DFT results

wurtzite CdS, point defect Mg_Cd by HSE06 -> nearest-neighbour distance d_NN of Mg (neighbour: S), charge 0 2.45 Å, off-center displacement of Mg (charge state 0) 0.01 Å
1T-HfS2, point defect Mg_Hf by HSE06 -> nearest-neighbour distance d_NN of Mg (neighbour: S), charge 0 2.42 Å, off-center displacement of Mg (charge state 0) 0.45 Å, nearest-neighbour distance d_NN of Mg (neighbour: S), charge -2 2.58 Å, off-center displacement of Mg (charge state -2) 0.01 Å